Compound & Symmetry & Case & Method & Result & measured \\
\hline
kesterite Ag$_{2}$ZnSiS$_{4}$ & - & (001)-plane biaxial strain: -4.5%, cell clamped out of plane & TASK & calculated smallest direct gap 3.503 eV & unstrained Ag2ZnSiS4 (monoclinic, Pc): band gap 3.28 eV (direct) \\
TiSe (titanium(II) selenide) & P6$_{3}$/mmc, #194 & - & r2SCAN & calculated band gap 0.00 eV & - \\
YGaN$_{2}$ & P3m1, #156 & at 3 GPa & r2SCAN & lattice constant a 3.508 Å; lattice constant c 5.451 Å; density 5.334 g/cm³; mean distance to the nearest neighbour 2.014 Å; mean distance from the Y site to its 4 nearest neighbours 2.193 Å & - \\
Mg$_{3}$Sn$_{2}$ZnO$_{6}$ & P4mm, #99 & at 6 GPa & MACE-MPA-0+D3(BJ) (machine-learned potential) & volume 13.5 Å³/atom & - \\